We ran BEEF-vdW on SbAs3Se2Te4 (space group Pm) and found that its atomic volume is 30.1 A^3/atom.
We ran HSE06 hybrid DFT on Co3CuAl4 (space group P3m1) and found that its calculated band gap is 0.00 eV.
When V7Si (space group I4/mmm) is calculated with r2SCAN meta-GGA (remark: doubtful: two programs disagree under PBEsol), the spectral reflectance at 589 nm is 48.64 %, the optical constant k at λ = 589 nm is 2.658 and the optical constant k at λ = 193 nm is 2.286.
When MnCu2Zn (space group P4/mmm) (biaxially strained by -1% in the (001) plane) is calculated with HSE06 hybrid DFT, the calculated band gap is 0.00 eV.